Task: estimate the mBEEF result for a Ta_In center in chalcopyrite AgInS2 (1 in every 8 substituted) (remark: doubtful: the moment doesn't fit the electron count, so bands are partly filled on this k-mesh).
Answer: net magnetic moment of the simulation cell (spin only) 1.778 μ_B and maximum site-projected spin moment 1.051 μ_B